Calculated properties

Calculations on the (0001) facet of Fe2Ru2V3 (R-3m) (17.7 Å thin film) with MVS (remark: doubtful) yield a magnetization M of 0.5 μB per atom.
Calculations on WNbTa2S8 (P3m1) with r2SCAN+rVV10 yield a N(E) within ~0.4 eV of E_F of 0.498 states/eV per atom.
Calculations on a neutral Pd-on-Cu antisite (5-fold site) in Cu3PdLa2As4 (P-4m2) (supercell size: 30 atoms, reference: pure elements) with r2SCAN meta-GGA yield a defect formation enthalpy ΔH_f of -0.6 eV.
With r2SCAN+rVV10, we obtain for Al substituting for B in YMn2B2 (I4/mmm) (1 in 10) a N(E) within ~0.4 eV of E_F of 0.484 states/eV per atom, a spin polarization around the Fermi energy of -18.84 %, a net μ_spin per cell of 21.21 μB and a largest local spin magnetic moment μ_spin of 2.304 μB.
Calculations on the (001) facet of AlAg2 (C2/c) (6.9 Å thin film) with HSE06 hybrid DFT yield a calculated E_gap of 0.0 eV.
Calculations on the neutral As vacancy (site 7 of 7) in Al7InAs7Sb (Cm) (supercell size: 48 atoms, reference: pure elements) with PBEsol+D3(BJ) (remark: doubtful: it includes the strain energy of another functional's geometry) yield a defect formation enthalpy ΔH_f of 4.0 eV.
Calculations on an I-on-Se substitution (site 2 of 3) in In2ZnSSe3 (P1) (site fraction 1/15) with mBEEF yield a calculated width of the largest electronic gap close to E_F of 1.705 eV and a calculated energy of the lowest unoccupied state relative to the highest occupied state of 0.000 eV.
With HSE06 hybrid DFT, we obtain for a vanadium-on-Zr substitution in magnesium hexafluorozirconate (Fm-3m) (site fraction 1/4) a calculated energy of the lowest unoccupied state relative to the highest occupied state of 3.478 eV, a net μ_spin per cell of 1 μB and a largest local spin magnetic moment μ_spin of 0.963 μB.